[r2SCANh] Bi14WO24 (space group P1): static relative permittivity = 22.7
[r2SCAN] Na2UTeO7 (space group Ama2): lattice thermal conductivity κa at 300 K from r2SCAN BTE calculations = 1.79 W/(m·K), lattice thermal cond. κ_latt ∥ b (T = 300 K, r2SCAN, Boltzmann eq.) = 1.55 W/(m·K), c-axis κ_lat at 300 K from first-principles Boltzmann transport (r²SCAN) = 1.04 W/(m·K), thermal-conductivity-weighted median phonon mean free path at 300 K from r2SCAN BTE calculations = 13.2 nm, isotopically pure average lattice thermal conductivity at 300 K (r2SCAN, BTE) = 1.46 W/(m·K), proportion of heat-carrying phonon scattering due to four-phonon interactions in an r2SCAN BTE calculation at 300 K = 20.8 %
[linear response in r2SCAN] Lu-Pt compound LuPt5 (space group #65): EPC constant λ calculated with r2SCAN = 0.48
[r2SCANh] disodium hexatitanate (space group #12): calculated bandgap energy = 4.38 eV [experiment: band gap = 3.5 eV (powder)]
[r2SCAN, from the Fermi surface] MoAlSi (molybdenum aluminum silicide) (space group #107): directionally averaged Drude plasma energy = 3.45 eV
[PBEsol] Sc2ZrN3 (space group Immm), (010) surface: workfunction = 2.36 eV
[perturbation theory (r2SCAN)] La2OSe2 (space group #14): high-frequency dielectric constant used as input to AMSET = 6.4
[r2SCAN] NaLiZn3O4 (space group Cm): calculated density = 4.70 g/cc, E_hull (compound itself excluded from the hull) = 11 meV atom⁻¹, atomization energy per atom = 3.70 eV per atom
[r2SCAN+U] Li4Ni3Ti5O16 (lithium nickel titanium oxide) (space group #10), (011) surface: specific surface energy = 1.24 J/m²
[r2SCAN, from the optical spectrum] La-Au-Bi compound LaAu2Bi (space group #194): intraband plasma energy ħω_p = 3.41 eV
[r2SCAN] Co3Be2B (space group Cmcm) (remark: the magnetic order is undecided): maximum magnetic moment on an individual atom = 1.78 μ_B, saturation magnetisation μ_0M_s = 0.53 T, absolute value of the spin polarization at EF = 12 %, energetic preference for ferromagnetism over the lowest-lying alternative ordering = 2 meV per magnetic atom
[Boltzmann equation in r2SCAN+rVV10] Ge3Te4 (space group R-3m) (remark: without scattering by electrons; metallic, and in good metals electrons carry most of the heat; the lattice part leaves out scattering by electrons, so may be too high): Wiedemann–Franz estimate of the electron thermal conductivity in r2SCAN at 300 K = 10.00 W/(m·K), maximum-to-minimum directional phonon thermal conductivity ratio at 300 K from vdW-corrected r²SCAN = 4.31, lattice thermal conductivity along the least conductive direction at 300 K (BTE, r2SCAN) = 0.56 W/(m·K)